crystal, symmetry, case, method, result
ordered LiGa0.5Al0.5O2, C2/m, "Si replacing Ga, 1 in 4", PET-OMat-S (machine-learned potential), substitutional energy 0.1 eV
TaWMo2, Fm-3m, "(110) surface, 6.7 Å film", PBEsol, work function 4.8 eV